When Hg3TiS2F6 [P-3m1] is calculated with r²SCAN+U+rVV10, without spin-orbit coupling, averaged at 300 K, over all directions, the average effective mass of holes is 2.59 m_e.
When Sc2(SeO3)2(SeO4) [P21/c] is calculated with r²SCAN+rVV10, averaged at 300 K, the average effective mass of holes is 5.26 m_e.
We ran r²SCAN+rVV10, averaged at 300 K on ordered Ba0.25Sr0.75O [Pm-3m] and found that its average effective mass of holes is 0.92 m_e.
We ran r²SCAN, averaged at 300 K, over all directions on Ga27As25N2 [P1] and found that its average effective mass of holes is 0.34 m_e.
When BaSn3O4 [P-62c] is calculated with r²SCAN+rVV10, averaged at 300 K, the average effective mass of holes is 1.14 m_e.
When SrHfO3 [Pnma] is calculated with r²SCAN, averaged at 300 K, over all directions, the average effective mass of holes is 3.72 m_e.
We ran r²SCAN+rVV10, averaged at 300 K on PbSc2Se4 [Pnma] and found that its average effective mass of holes is 1.01 m_e.
We ran r²SCAN, averaged at 300 K, over all directions on CsBr3 [Pnma] and found that its average effective mass of holes is 3.53 m_e.
We ran r²SCAN, averaged at 300 K, over all directions on Sc3Al5O12 [Ia-3d] and found that its average effective mass of holes is 4.11 m_e.
We ran r²SCAN+rVV10, averaged at 300 K on Au2(SeO3)2(SeO4) [Cmc21] and found that its average effective mass of holes is 3.33 m_e.
We ran r²SCAN+rVV10, averaged at 300 K on CaY2S4 [Pnma] and found that its average effective mass of holes is 0.82 m_e.
We ran r²SCAN+rVV10, averaged at 300 K on Sr4As2O [I4/mmm] and found that its average effective mass of holes is 1.00 m_e.
When KInTe2 [I4/mcm] is calculated with r²SCAN+rVV10, averaged at 300 K, the average effective mass of holes is 0.69 m_e.
When CsTlSiSe3 [C2/m] is calculated with r²SCAN+rVV10, averaged at 300 K, the average effective mass of holes is 1.65 m_e.
We ran r²SCAN, averaged at 300 K, over all directions on Y3In5O12 [Ia-3d] and found that its average effective mass of holes is 4.84 m_e.
We ran r²SCAN, averaged at 300 K, over all directions on Mg2GeSiN4 [Pc] and found that its average effective mass of holes is 2.04 m_e.
When pyrochlore Y2Hf2O7 is calculated with r²SCAN, without spin-orbit coupling, averaged at 300 K, over all directions, the average effective mass of holes is 1.38 m_e.
We ran r²SCAN+rVV10, averaged at 300 K on Tl3IrCl6 [P21/c] and found that its average effective mass of holes is 2.29 m_e.
We ran r²SCAN, averaged at 300 K, over all directions on Mg2Sn2As3P [C2] and found that its average effective mass of holes is 0.51 m_e.
When monoclinic HfMo2O8 [C2/c] is calculated with r²SCAN+rVV10, averaged at 300 K, the average effective mass of holes is 3.49 m_e.
We ran a calculation of effective masses (r²SCAN on HSE06+D3's structure, without spin-orbit coupling) on GeIBr [R-3m] and found that its average effective mass of holes is 1.83 m_e, its minimum eigenvalue of the hole effective-mass tensor is 1.20 m_e, its m_h* along the heaviest direction is 2.48 m_e, its m*_DOS,h is 4.06 m_e, its vertical energy spacing from the valence band edge to the next band below is 0.66 eV and its minimum energy spacing between the highest and second-highest valence bands near the band edge is 0.07 eV.
We ran r²SCAN, averaged at 300 K, over all directions on BaSi2O5 [C2/c] and found that its average effective mass of holes is 11.15 m_e.
We ran r²SCAN+rVV10, averaged at 300 K on ordered Zr0.5Ti0.5S3 [Pm] and found that its average effective mass of holes is 0.86 m_e.
When Lu2Zr2O7 [C2/m] is calculated with r²SCAN, averaged at 300 K, over all directions, the average effective mass of holes is 3.06 m_e.